Within HSE, NiZrF6 (space group Fm-3m, no. 225) is found to have an atomic volume of 16.1 Å^3/atom.